First-principles data

Formula & Space group & Method & Shear modulus [GPa] & Modulus of elasticity [GPa] \\
\hline
ZrPdAl2 & Cmcm & r2SCAN & 71 & 182 \\
Ca2PtTiO6 & P21/c & r2SCAN & 93 & 239 \\
intermetallic MnPd7 & No. 225 & r2SCAN & 58 & 157 \\
AlC4N2H4Br3 & C2/c & r²SCAN+D4 & 8 & 19 \\
TiZn2Al & P4/mmm & r2SCAN & 81 & 198 \\
CdGeN2 & Pmc21 & r2SCAN & 70 & 184 \\
Dy2Nb3Si4 & P21/c & r2SCAN & 102 & 249 \\
strontium zinc phosphide (Sr2ZnP2) & No. 72 & r2SCAN & 30 & 77 \\
intermetallic Fe3Ir8 & No. 12 & r2SCAN & 158 & 403 \\
manganese palladium phosphide (MnPd7P2) & No. 139 & r2SCAN & 53 & 143 \\
dysprosium tantalum germanide (Dy2Ta3Ge4) & No. 62 & r2SCAN & 95 & 234 \\
intermetallic Rh2CdGa & No. 123 & r2SCAN & 77 & 202 \\